First-principles data

Q: What does PBEsol on r2SCAN geometries give for In on Si's site in TaSi2 [P6222] (rich limits set by the pure elements or spontaneous vacancies, ignoring other compounds) (remark: not checked against measurements)?
A: The dissolution energy of In from bulk In (Ta-rich) is 1.13 eV and the dissolution energy of In from bulk In (Si-rich) is 2.00 eV.

Q: What does PBEsol on rescaled r2SCAN geometries give for F bound to the Ta vacancy in Ta2C [No. 164] (F next to 3 Ta, including the vacancy's formation, F taken from F2 gas, removed Ta referred to the pure element) (remark: not checked against measurements)?
A: The energy of solution ΔE_sol (ZPE not included) is 1.98 eV and the E_sol incl. r2SCAN ZPE is 2.01 eV.

Task: estimate the PBEsol on r2SCAN geometries result for substitutional germanium on the zirconium site in ZrSi2 [No. 63] (remark: not checked against measurements).
Answer: defect formation energy of dissolved Ge, chemical potentials fixed by bulk Ge and bulk Zr 4.34 eV

Task: estimate the optB86b-vdW on r2SCAN geometries result for Ni on Si's site in Mo3Si [Pm-3n] (remark: not checked against measurements).
Answer: defect formation energy of dissolved Ni, chemical potentials fixed by bulk Ni and bulk Si 1.05 eV